First-principles data

With derived from AMSET without the carriers' screening of phonons (r2SCAN's bands fitted to HSE06's, with spin-orbit coupling), and from the phonons' Boltzmann equation (r2SCAN+U), we obtain for AlWO₄ [C2/m, monoclinic] an n-type zT_max at 900 K with κ_lat extrapolated from 300 K of 0.0232.
Calculations on ZnBeGe₂N₄ [Pc, monoclinic] (temperature: 900, bands: hse06, carriers: electrons, doping: 19) with derived from AMSET without the carriers' screening of phonons (r2SCAN's bands fitted to HSE06's, with spin-orbit coupling), and from the phonons' Boltzmann equation (r2SCAN) yield an n-type zT_max at 900 K with κ_lat extrapolated from 300 K of 0.0284.
With derived from AMSET without the carriers' screening of phonons (r2SCAN's bands fitted to HSE06's, with spin-orbit coupling), and from the phonons' Boltzmann equation (r2SCAN), we obtain for Mg2SeS [P-4m2] an n-type zT_max at 900 K with κ_lat extrapolated from 300 K of 0.056.
Calculations on Mg₃ZnO₄ [Pm3̄m, cubic] with derived from AMSET without the carriers' screening of phonons (r2SCAN's bands fitted to HSE06's, with spin-orbit coupling), and from the phonons' Boltzmann equation (r2SCAN+rVV10) yield an n-type zT_max at 900 K with κ_lat extrapolated from 300 K of 0.0253.
Calculations on La₃GaO₆ [Cmc2₁, orthorhombic] with derived from AMSET without the carriers' screening of phonons (r2SCAN's bands fitted to HSE06's, with spin-orbit coupling), and from the phonons' Boltzmann equation (r2SCAN) yield an n-type zT_max at 900 K with κ_lat extrapolated from 300 K of 0.073.
Calculations on Pb₂SnO₄ (lead-tin yellow type I) [P4₂/mbc, tetragonal] with derived from AMSET without the carriers' screening of phonons (r2SCAN's bands fitted to HSE06's, with spin-orbit coupling), and from the phonons' Boltzmann equation (r2SCAN) yield an n-type zT_max at 900 K with κ_lat extrapolated from 300 K of 0.2005.
With derived from AMSET without the carriers' screening of phonons (r2SCAN's bands fitted to HSE06's, with spin-orbit coupling), and from the phonons' Boltzmann equation (r2SCAN+rVV10), we obtain for chalcopyrite BeSiAs₂ an n-type zT_max at 900 K with κ_lat extrapolated from 300 K of 0.197.
With derived from AMSET without the carriers' screening of phonons (r2SCAN's bands fitted to HSE06's, with spin-orbit coupling), and from the phonons' Boltzmann equation (r2SCAN), we obtain for clinoenstatite-type magnesium metagermanate an n-type zT_max at 900 K with κ_lat extrapolated from 300 K of 0.0439.